First-principles data

When zinc aluminate spinel ([001]–[110] shear strain: +3%) is calculated with MGGAC, the average electron effective mass is 0.38 mₑ.

When zincblende beryllium telluride is calculated with GFN1-xTB (tight binding), the mean atomic volume is 21.4 A^3/atom.

When InScS$_{2}$ (space group R3m) (P = 2 GPa) is calculated with SevenNet-l3i5 (machine-learned potential), the mean atomic volume is 21.8 A^3/atom.

When B3AlP3As (space group Pmm2) is calculated with r2SCAN meta-GGA, the Voigt–Reuss–Hill shear modulus is 108.2 GPa, the E$_{VRH}$ is 256.4 GPa, the Poisson's ratio from the Hill-averaged bulk and shear moduli is 0.184, the empirically estimated Vickers hardness is 16.34 GPa and the polycrystalline P-wave velocity is 9.143 km/s.

We ran r2SCAN meta-GGA on LaBaNaBr$_{6}$ (space group P3) and found that its mean atomic volume is 30.8 A^3/atom.

We ran DFT (PBEsol) on Ta2V2CrRh (space group Pm) and found that its mean atomic volume is 14.3 A^3/atom.

When ZnCu$_{4}$Hf (space group F-43m) (-1.5% axial strain in the [110] direction) is calculated with PET-OMat-S (machine-learned potential), the energy relative to the unstrained structure is 1.603 meV per atom and the uniaxial stress (tension positive) is -2.500 GPa.

When CsCl-type cobalt monosilicide (+0.8% axial strain in the [001] direction) is calculated with DFT (PBEsol), the net magnetization is 0.24 μB/atom.

We ran r2SCAN meta-GGA on Mg₂Zn₃SeSTe₃ (space group No. 20) and found that its mean atomic volume is 27.2 A^3/atom.

We ran r2SCAN meta-GGA on URh2Si2 (space group I4/mmm) (+1.2% biaxial strain in the (110) plane) and found that its net magnetization is 0.00 μB/atom.

When Pd$_{4}$Se (space group P-42$_{1}$c) is calculated with PBEsol+DMFT, the calculated band-gap energy is 0.00 eV. Experimentally, it has a band gap of 0 eV (a metal, no gap).

We ran WC on In$_{5}$CuNi$_{2}$ (space group Imm2) (P = 4 GPa) and found that its DOS near E$_{F}$ (about ±0.2 eV) is 0.432 states/eV per atom.

We ran PBEsol+U on spinel nickel germanate (+3% axial strain in the [110] direction) and found that its net magnetization is 0.57 μB/atom.

When GaBN$_{2}$ (space group R3m) is calculated with DFT-LDA (remark: doubtful: it includes the strain energy of another functional's geometry), the E$_{f}$ is -0.78 eV atom⁻¹.

We ran DFT (PBEsol) on RbIBr (space group Cm) and found that its mean atomic volume is 44.6 A^3/atom.

We ran HSE06+D3 on magnesium metagermanate (MgGeO$_{3}$) (space group P2$_{1}$/m) and found that its shortest bond length from Ge to its first coordination sphere is 1.716 Å and its maximum first-shell bond length around germanium is 1.775 Å.